With MACE-MPA-0 (machine-learned potential), we obtain for orthorhombic VRuPtAu (Pmmm) (biaxial ε_∥ = -1.5%, (100) plane) a V/N of 14.8 Å³ per atom. Calculations on V5Ge (Cmmm) with mBEEF yield an E_f of -0.24 eV per atom. With PET-OMAD-S (machine-learned potential), we obtain for AgBiSBr2 (Cmcm) a bulk modulus K of 44 GPa. Calculations on Ga2O (P63mc) with HSE06 yield a theoretical bandgap energy of 0.00 eV. Calculations on monoclinic VTaC (P21/m) with SevenNet-0 (machine-learned potential) yield a bulk modulus K of 180 GPa. With r²SCAN, we obtain for rhombohedral RbCa2O6At (R-3) (remark: without LO-TO splitting) a highest optical phonon frequency at Γ of 682 cm^-1. Calculations on cubic C3S (Ca3SiO5) (P-43m) with r2SCAN+D4 yield an average electron effective mass of 0.46 m₀. Calculations on MgIrRhAl (F-43m) with MACE-MPA-0 (machine-learned potential) yield a bulk modulus K of 173 GPa. Calculations on SnGeSe4 (C2) (-1% uniaxial strain along [100]) with r²SCAN (remark: without LO-TO splitting) yield a highest optical phonon frequency at Γ of 282 cm^-1. Calculations on tetragonal Au2In (I4/mcm) with PBEsol yield a DOS near E_F (about ±0.2 eV) of 0.288 states/eV per atom, a modulus of rigidity (Hill average) of 32.15 GPa, a Hill-averaged Young's modulus of 87.58 GPa, a single-crystal elastic constant C11 of 170.5 GPa, a single-crystal elastic constant C12 of 104.8 GPa and a single-crystal elastic constant C13 of 79.37 GPa. With LDA, we obtain for tetragonal ferrous sulfide (FeS) (P4/nmm) (remark: without LO-TO splitting) a highest optical phonon frequency at Γ of 437 cm^-1. Calculations on trigonal Mg2Hg2SeTe3 (P3m1) with MACE-MPA-0 (machine-learned potential) yield a single-crystal elastic constant C44 of 10.91 GPa, a VRH Poisson's ratio of 0.333, a v_L (polycrystal) of 3.044 km s⁻¹, a polycrystalline shear wave velocity of 1.523 km s⁻¹ and a θ_D from the mean sound velocity of 156.4 K. With HSE06, we obtain for trigonal Al2BAs3 (P3m1) (at p = 1.5 GPa) a theoretical bandgap energy of 1.28 eV. Calculations on tetragonal Pb4CdTe5 (I4/mmm) with r2SCAN+rVV10 (remark: doubtful: it includes the strain energy of another functional's geometry) yield an E_f of -0.47 eV per atom. With HSE06, we obtain for monoclinic HgZn3S4 (Cm) (at p = 1 GPa) a unit-cell parameter a of 14.47 angstrom, a unit cell dimension b of 3.888 angstrom, a cell length c of 6.764 angstrom, a mass per unit volume of 5.170 g/cm3, an average nearest-neighbour interatomic distance of 2.364 angstrom and a shortest bond length from Hg to its first coordination sphere of 2.499 angstrom. Calculations on monoclinic Mo2WRu3Ni6 (C2/m) ((001)-plane biaxial strain: -3.6%, cell clamped out of plane) with PBEsol yield a frequency of the lowest Γ-point optical mode (negative values denote imaginary frequencies) of 97.82 cm^-1.